Calculated properties

| formula | system | functional | remark | energy change from the bare film (per pair of charges put on the faces, taking up HF and giving off H2O, negative if favorable) [eV] |
|---|---|---|---|---|
| free-standing ZrO<sub>2</sub> slab (parent phase: polar orthorhombic Pca21, orientation: (001), cation layers: 12) | polarized along c, with F⁻ adsorbates on the positive surface and fluorine substituted for oxygen on the negative, each at a coverage of 1 per 27 Å² | PBEsol on r2SCAN+rVV10 geometries | not checked against measurements; rough, as the bare film leaves this phase | -1.697 |